{"formula": "As2Se2S(100) slab", "sg": "C2/m, monoclinic", "xc": "r2SCAN+rVV10", "surface energy [J m⁻²]": 0.19}
{"formula": "Sn3SbSe6(103) slab", "sg": "P21/m, monoclinic", "xc": "r2SCAN+rVV10", "remark": "perhaps lowered by a distortion", "surface energy [J m⁻²]": 0.25}
{"formula": "BeSiAsP(012) slab", "sg": "I212121, orthorhombic", "xc": "r2SCAN+rVV10", "surface energy [J m⁻²]": 1.29}
{"formula": "Sn3Sb4", "sg": "R-3m", "case": "(0001) surface", "xc": "RPBE", "surface energy [J m⁻²]": 0.10}